First-principles data

crystal; functional; remark; κAF(300 K) [W m-1 K-1]; thermal diffusivity at 300 K [mm²/s]
a-Si0.14C0.62N0.16H0.08 (density 2.370 g/cm³); r²SCAN+rVV10; "a learned potential made the glass; this method failed its lab check; its conductivities tend to be low"; 1.23; 0.664